We ran PBEsol on an atomically thin sheet of Bi2SeTe2 (uniaxially strained in-plane by -2%, normal to a shortest lattice vector) (remark: doubtful) and found that its electron affinity is 4.9 eV.

We ran HSE06 on SnBi2Te4 [F222] and found that its calculated energy gap is 0.0 eV.

When SrPbHf2O6 [I4mm] is calculated with PBE (remark: doubtful), the E_form is -3.0 eV atom⁻¹.

When YScTa2O8 [P2] ((001) in-plane biaxial strain of +1%) is calculated with LDA, the cell volume per atom is 11 Å3/atom.

We ran GFN1-xTB (tight binding) on ordered CoGe0.25Si0.75 [P2_1] and found that its cell volume per atom is 13 Å3/atom.

We ran PBEsol on TaCrP8 [C2] ((001) in-plane biaxial strain of +2%) and found that its maximum first-shell P–neighbour separation r_max is 2.505 Å and its (001) out-of-plane strain is -0.688 %.

When Ru2CoNiSi8 [R-3m] is calculated with SevenNet-0 (machine-learned potential), the cell volume per atom is 14 Å3/atom.

We ran r2SCAN on SnSiO4 [Cmmm] (remark: without LO-TO splitting) and found that its highest optical phonon frequency at Γ is 858 cm^-1.

When Sn5Ge7 [C2] ((010) in-plane biaxial strain of +3%) is calculated with HSE06, the calculated energy gap is 0.2 eV.

When ordered Cs0.5Li0.5Te [P6_3/mmc] is calculated with PBE, the E_form is -0.7 eV atom⁻¹.

When ε-tantalum(III) nitride [P-62m] (+1.5% biaxial (10-10) strain at constant perpendicular cell length) is calculated with r2SCAN+rVV10, the average DOS within approximately ±0.2 eV of the Fermi level is 0.090 states/eV per atom.

We ran PBEsol on LiLaCdP2 [Pmmm] (remark: doubtful) and found that its average DOS within approximately ±0.2 eV of the Fermi level is 0.251 states/eV per atom.

We ran LDA on ordered Ta0.5Nb0.5STe [P-6m2] and found that its calculated energy gap is 0.0 eV.

We ran rVV10 on ReNa2Cl6 [R-3] (remark: not the ground state) and found that its θD^el is 157.1 K.

When hcp elemental tantalum is calculated with TPSS, the average DOS within approximately ±0.2 eV of the Fermi level is 1.288 states/eV per atom and the ⟨vF⟩ is 4.660 10⁵ m/s.

When BaCdSn2O6 [R3] is calculated with MACE-MPA-0 (machine-learned potential), the VRH shear modulus G is 36.75 GPa, the VRH-averaged elastic modulus E is 97.78 GPa, the c11 is 196.5 GPa, the c12 is 91.68 GPa, the c13 is 50.33 GPa and the c33 is 125.2 GPa.